Task: estimate the PBEsol result for a (110) slab of scandium gallium telluride Sc2GaTe [Cmcm] (8.0 Å film).
Answer: work function 3.2 eV